{"compound": "AgIrSc₂", "space_group": "Fm-3m", "method": "r2SCAN", "a-axis length [Å]": 6.599, "ρ_calc [g/cm^3]": 9.014, "mean nearest-neighbour (NN) spacing [Å]": 2.857, "minimum nearest-neighbour distance [Å]": 2.857}
{"compound": "GaGe₂Sb(110) slab", "space_group": "I-42d", "system": "film thickness 6.3 Å", "method": "HSE06", "calculated VBM–CBM gap [eV]": 0.00}